- gas-phase ion-pair formation e⁻ + Ni(MeCp)H → Ni(MeCp)⁺ + H⁻ + e⁻: ωB97M-V//ωB97X-D3(BJ) (remark: not checked against measurements; a ground state's spin is unsure) 0 K thermochemical limit for the reaction 8.77 eV
- cubic niobium carbide NbC [Fm-3m], cleavage along the (211) plane, a cut that shares one atomic plane's atoms between the two sides, with C outermost on one side and Nb on the other: DFT-r2SCAN (remark: not checked against measurements; r2SCAN probably overstates the clean faces' magnetism; this cut was chosen for its relaxed work, and a flat one may break fewer bonds) unrelaxed work of separation (both surfaces combined) 8.34 J m-2, σ_max of the rigid traction–separation curve 53.6 GPa, displacement jump at peak traction 0.6 Å, unrelaxed work of separation per bond broken 1.60 eV
- the aqueous cleavage of the Si-N bond of Si(NH2)2F-NHSiH3 (a cluster model of silicon nitride) by NH2OH (by its O), 3 further explicit waters, etchant at 1 mol/L, an alternative to the lowest path found, associative path: r²SCAN-D4/SMD//B3LYP-D4 (remark: this method missed its lab check; ωB97M-V's Si-N barriers are far below those from measured etch rates) largest free energy barrier at 25 °C measured from the reactants or any preceding minimum 58.4 kJ mol⁻¹
- monoclinic tungsten oxide WO3 [P21/c], Ti interstitial defect, in the growth that favours it most, with chemical potentials relative to the elements of -5.39 eV for Ti: r²SCAN with HSE06 band edges (remark: a lower state may be missing; not checked against measurements) formation energy at the VBM for charge state +4 -9.74 eV, E_form (E_F at midgap) -3.53 eV
- non-crystalline silicon oxycarbide containing 9 atom % C but no H (simulation cell Si42C10O64), reaction Si-C + HF → Si-F + H-C of one molecule with one Si-C bond, at one 1.97 Å bond picked for a low transition state, with the attacked Si bonded to 2 O and 2 C, and the leaving C to 4 Si at angles of 84°, 104° and 129° to the bond, in the product: r²SCAN+rVV10 (remark: the glass is a bond-switching model) partial charge of the attacked silicon from Bader analysis 3.12 e, net Bader charge on the departing C -2.21 e, AIM charge on the fluorine atom from the reactant molecule -0.85 e, net Bader charge on the transferring H 0.16 e
- amorphous Ga-Zn oxide (Ga:Zn = 2:1), O atom (bonded to 2 Ga and 1 Zn at 1.83 to 1.95 Å), defect-free, quenched sample 2: LAK on r²SCAN geometries (remark: such values missed their lab check; a learned potential made the glass) ¹⁷O quadrupole coupling constant (C_Q) 4.41 MHz
- gaseous AlH(OiPr)⁺, singlet, cation of: hydrido(isopropoxo)aluminium: ωB97X-D3(BJ) centre-to-ligand Al–H distance 1.542 Å, aluminum–oxygen distance 1.591 Å, angle between the Al–H and Al–O bonds 179 degrees
- amorphous InGaZnO4 (a-InGaZnO4), In atom (neighbours O at 2.05, 2.08, 2.09, 2.11 and 2.30 Å; nearest metal Zn at 3.06 Å; 4.64 Å from the defect) at an O vacancy (charge +1; the missing O was bonded to 2 In, 1 Ga and 1 Zn; nearest metals In at 1.8 Å, In at 2.1 Å, Ga at 2.1 Å, Zn at 2.7 Å and In at 3.1 Å): LAK on r²SCAN geometries (remark: a learned potential made the glass) l = 0 component of the spin population in the atom's PAW augmentation sphere 0.005 electrons, p spin population ρ_p inside the atom's PAW sphere 0.006 electrons, on-site d spin population (PAW sphere) 0.002 electrons
- sinoite (Si2N2O), O vacancy defect adjacent to a B atom occupying a Si lattice site, charge +1, atom: Si with 3 N at 1.65 Å, 2.2 Å from the defect: PBEsol ΔSCF on r²SCAN geometries (remark: such values missed their lab check; the frozen core may make Si's shifts 10 to 20% too large) Si 2p BE shift vs. pristine crystal 1.17 eV
- transition state of the gas-phase reaction HfCpCl3 + Si(NH2)(OSiH3)3 → Hf(NH2)Cl3 + Si(OSiH3)3(cyclo[CHCHCHCHCH]), singlet path; second reactant: a molecular model of an amino group on oxide; surface modeled: silicon oxynitride: ωB97X-D3(BJ) (remark: another of the model's groups binds in the highest saddle, which may lie too low) length of the forming Si–C bond 2.56 Å, Si–C Mayer bond order (forming bond) 0.27
- amorphous In-Ga oxide (In:Ga = 1:1), In atom (neighbours O at 2.09, 2.14, 2.18, 2.19, 2.28 and 2.35 Å; nearest metal Ga at 3.02 Å; 5.27 Å from the defect) at an O vacancy (charge +1; the missing O was bonded to 3 In; nearest metals In at 2.0 Å, In at 2.1 Å, In at 2.5 Å, Ga at 3.4 Å and In at 3.4 Å): HSE06 on r²SCAN geometries (remark: not checked against measurements; a learned potential made the glass; this method's Ga and In couplings were 30 to 70% too small in two measured radicals; the isotropic part lacks core polarization; this form is never the stable one in HSE06) isotropic part of the ¹¹⁵In hyperfine tensor 32.1 MHz, ¹¹⁵In hyperfine coupling tensor principal component (smallest in magnitude) 31.2 MHz, intermediate-magnitude principal value of the ¹¹⁵In hyperfine tensor 31.5 MHz, principal value of A(¹¹⁵In) with the largest magnitude 33.5 MHz
- an isolated pair of neutral Se and La atoms, lowest electronic state found, relative to the separate atoms: scalar-relativistic r²SCAN (remark: not checked against measurements; r2SCAN's free La atom has a configuration that isn't the lowest in CCSD(T)) two-body interaction energy at 1.8 Å separation 5.173 eV, two-body interaction energy at 2 Å separation -1.407 eV, two-body interaction energy at 2.2 Å separation -4.321 eV
- Cl⁻ production by DEA to gas-phase IrH2Cl2 with IrH2Cl as the neutral fragment: CCSD(T)//ωB97X-D3(BJ) (remark: not checked against measurements) 0 K thermochemical limit for the reaction -0.18 eV
- perovskite cell of 8 CaTiO3 units with 6 of its titanium atoms replaced by zirconium, one quasi-random cell, stress-free, space group P21, pseudocubic axes a ≤ b ≤ c: DFT-PBEsol (remark: not checked against measurements; the cell is polar, so this may be a frozen ferroelectric's response; includes local shifts around the defects) ionic polarization calculated from formal charges 6.1 μC cm⁻²
- reaction Ir(cod)(Cp)* → Ir(cyclo[CCHCHCHCH])(cod)* + H* on Ir(111), cod: 1,5-cyclooctadiene: RPBE//rev-vdW-DF2 (remark: the barrier may be too low, as DFT didn't follow the whole path) transition-state energy referenced to the vapor-phase reactant 0.54 eV
- interstitial H near the interface of amorphous Al2O3 on β-Ga2O3(-201), 4.0 Å into the β-Ga2O3 from interface 2, bonded to 1 O at charge +1, bonded to 2 Ga at charge -1: DFT-HSE06 (remark: one site in one model; shallow levels aren't counted) stable charge across the gap of β-Ga2O3 1 e
- bare (110) face of tungsten, isopropoxodimethylaluminium adsorbed on a full inhibitor layer of bis(dimethylamino)dimethylsilane (bound by SiMe2(NMe2)2 → SiC4H12N* + C2H6N*; 1.3 per nm²), less one molecule per cell,, 1.48 nm² cell: optB88-vdW//r²SCAN+rVV10 (remark: not checked against measurements) molecular adsorption energy, E(surface + molecule) − E(surface) − E(molecule) -2.40 eV
- bare (0001) face of ruthenium, reaction MoO2Cl2 → MoO2Cl2* (between the inhibitors) at a full inhibitor layer of (dimethylamino)trimethylsilane (bound by SiMe3(NMe2) → SiC5H14N* + ½ H2; 1.9 per nm²), 1.57 nm² cell: rev-vdW-DF2//r²SCAN+rVV10 (remark: not checked against measurements; a lower path may exist; the inhibitors move aside, over an unknown barrier; the top may be a constrained point on the way into the layer) E_TS − E(separated reactants) -0.40 eV, E_TS − E_IS, with the adsorbed state as initial state (IS) 0.34 eV
- BH3(ads) → BH2(ads) + H(ads) on Mo(110) at a F precoverage of 7.1 nm⁻², 1.12 nm² cell: harmonic transition-state theory on r²SCAN+rVV10//rev-vdW-DF2 (remark: the same calculation in rev-vdW-DF2 missed its lab check on clean surfaces' barriers; the layer rearranges into a higher form than its reference, and a lower one may exist) log10 of the forward rate constant in s⁻¹ at 200 °C 13.0, log10 of the forward rate constant in s⁻¹ at 300 °C 13.1, log10 of the forward rate constant in s⁻¹ at 400 °C 13.1, log10 of the backward rate constant in site⁻¹ s⁻¹ at 300 °C and unit coverages 9.1
- amorphous Si3N4 with 4.3 NH2 and 4.3 NH per nm², carrying the product of N-H* + Ru(EtCp)(dmpd) → N-Ru(EtCp)* + Hdmpd, reaction Ru(EtCp)* + H2 → RuH* + EtCpH, 1.16 nm² cell: optB88-vdW//r²SCAN+rVV10 (remark: not checked against measurements; a lower path may exist; its edge-sharing tetrahedra may be unusually reactive; one patch of a glass that a learned potential made; the precursor's own reaction is doubtful; the reference surface relaxed to a lower form; the slab has a lower form; the surface rearranged as it relaxed) E_TS − E(separated reactants) 0.70 eV
- initially clean Al(111) after adsorption of 3.6 I atoms per nm², reaction I(g) → I(surface), 0.83 nm² cell: RPBE//r²SCAN+rVV10 (remark: r2SCAN+rVV10 missed its lab check) average reaction energy from zero to this coverage -2.01 eV
- bare monoclinic ZrO2(001), etch step HCl(g) → Cl (on 2 Zr) + H (on 1 O) (HCl splitting its H-Cl bond, starting over Zr and O), 1.07 nm² cell: r²SCAN+rVV10 (remark: not checked against measurements; no saddle was found; the surface is metastable, as it has a lower form) E_act (measured from the beginning of the reaction pathway) 0.00 eV
- interstitial Y atom in amorphous hydrogenated silicon carbonitride, a-SiCN:H, containing 39 at.% H, charge +2, Fermi level at mid-gap, mean over cells' lowest sites: PBEsol on r²SCAN geometries (remark: not checked against measurements; the glass is a bond-switching model; charge or spin leaves the guest in some cells; the glass settled further in some cells) E_sol (ref. bulk Y) 1.47 eV, solution energy relative to a free Y atom -3.14 eV
- D022 TaPd3, r2SCAN structure: r²SCAN + Boltzmann transport with a constant mean free path (remark: not checked against measurements) orbital MR (B ⊥ I, Bλ = 100 T nm, three-axis average) 0.26 %, orbital MR (B ⊥ I, Bλ = 1000 T nm, three-axis average) 15 %, longitudinal orbital MR ratio [ρ(B) − ρ(0)]/ρ(0) at Bℓ = 100 T nm, three-axis mean 0.19 %, longitudinal orbital MR ratio [ρ(B) − ρ(0)]/ρ(0) at Bℓ = 1000 T nm, three-axis mean 13 %